Calculated properties

Sc2CoNi (space group Fm-3m) was studied in r²SCAN, where its real part of the relative permittivity at 633 nm equals -0.47 and its imaginary permittivity ε″ at 633 nm equals 13.
MgPd3Au3 (space group P63/m) was studied in r²SCAN, where its real part of the relative permittivity at 633 nm equals -8.3 and its imaginary permittivity ε″ at 633 nm equals 17.
Co3Ni4 (space group I4/mmm) was studied in r²SCAN, where its real part of the relative permittivity at 633 nm equals -10 and its imaginary permittivity ε″ at 633 nm equals 22.
Within r2SCAN+rVV10, Ca2In4Bi3 (space group C2/m) is found to have a real part of the relative permittivity at 633 nm of -15 and an imaginary permittivity ε″ at 633 nm of 27.
CsTl5Bi2 (space group Immm) was studied in r2SCAN+rVV10, where its real part of the relative permittivity at 633 nm equals 3.7 and its imaginary permittivity ε″ at 633 nm equals 21.
ZrTiAs (space group I4/mmm) was studied in r²SCAN, where its real part of the relative permittivity at 633 nm equals 0.27 and its imaginary permittivity ε″ at 633 nm equals 19.
VWRh6 (space group P-6m2) was studied in r²SCAN, where its real part of the relative permittivity at 633 nm equals 14 and its imaginary permittivity ε″ at 633 nm equals 58.
Within r²SCAN, Rh4AsP (space group P4/mmm) is found to have a real part of the relative permittivity at 633 nm of 0.99 and an imaginary permittivity ε″ at 633 nm of 16.